Formula, Space group, Case, Functional, Remark, Result, experiment
ScHTeSe, "Cmc2₁, no. 36", -, AK13, -, mean electronic relative permittivity 6.853; long-wavelength refractive index (mean over directions) 2.618, -
calcium carbide, "I4/mmm, no. 139", -, DFT (PBEsol), -, mean electronic relative permittivity 4.184; long-wavelength refractive index (mean over directions) 2.046, "refractive index 1.75 (tetragonal, at 589 nm, single value)"
C₆H₆N₂OSe₂, "P2₁, no. 4", -, AK13, -, mean electronic relative permittivity 3.294; long-wavelength refractive index (mean over directions) 1.815, -
strontium carbide, "P-1, no. 2", starting from P-1 structure 1, DFT (PBEsol), -, mean electronic relative permittivity 3.725; long-wavelength refractive index (mean over directions) 1.930, -
Sr₂LuBiO₆, "C2/m, no. 12", -, HLE16, -, mean electronic relative permittivity 4.036; long-wavelength refractive index (mean over directions) 2.009, -
RbUO₃Cl, "P2₁/m, no. 11", -, SG4, -, mean electronic relative permittivity 3.534; long-wavelength refractive index (mean over directions) 1.880, -
HfSn₅N₈, "R-3m, no. 166", -, AK13, doubtful, mean electronic relative permittivity 7.189; long-wavelength refractive index (mean over directions) 2.681, -
CFN, I4mm, -, N12, -, mean electronic relative permittivity 1.851; long-wavelength refractive index (mean over directions) 1.361; birefringence (extraordinary less ordinary index) 0.207, -
La2SiO5, C2/c, -3% biaxial strain in the (001) plane, DFT (r2SCAN), -, mean electronic relative permittivity 3.455; long-wavelength refractive index (mean over directions) 1.859, "unstrained La2SiO5 (P21/c): refractive index 1.875 (at 589 nm, greatest principal value)"
NiPbH6, R-3m, -, EV93, -, mean electronic relative permittivity 7.478; long-wavelength refractive index (mean over directions) 2.735; birefringence (extraordinary less ordinary index) 0.049, -
Al₄NP₂As, "Pmm2, no. 25", -, DFT (PBEsol), doubtful, mean electronic relative permittivity 9.048; long-wavelength refractive index (mean over directions) 3.008, -
Cs2PoI6, Fm-3m, +3% biaxial strain in the (110) plane, DFT (r2SCAN), -, mean electronic relative permittivity 4.223; long-wavelength refractive index (mean over directions) 2.055, -